τ-boride U2Co21B6; r2SCAN meta-GGA; saturation magnetic polarisation J_s 0.93 T; spin polarization of the density of states at the Fermi level -78 %
BaMg4Mn6O15 [#229]; r2SCAN+U; saturation magnetic polarisation J_s 0.91 T; spin polarization of the density of states at the Fermi level 100 %
FePt3 [#47]; r2SCAN meta-GGA; saturation magnetic polarisation J_s 0.85 T; spin polarization of the density of states at the Fermi level -31 % [measured: FePt3 (disordered, Fm-3m): saturation moment per atom = 1 μB (disordered by plastic deformation, 24.9 at.% Fe)]
La8Sn3Sb3 [#5]; r2SCAN+rVV10; saturation magnetic polarisation J_s 0.047 T; spin polarization of the density of states at the Fermi level 4 %
Na3Cr2NpSe6 [#12]; r2SCAN meta-GGA; saturation magnetic polarisation J_s 0.43 T
Y2Zn3 [#43]; r2SCAN meta-GGA; saturation magnetic polarisation J_s 0.069 T; spin polarization of the density of states at the Fermi level -18 %
AgPd2(PO4)2 [Fddd]; r2SCAN meta-GGA; saturation magnetic polarisation J_s 0.076 T; spin polarization of the density of states at the Fermi level -100 %
YNbGe [P4/nmm]; r2SCAN meta-GGA; saturation magnetic polarisation J_s 0.13 T; spin polarization of the density of states at the Fermi level 42 %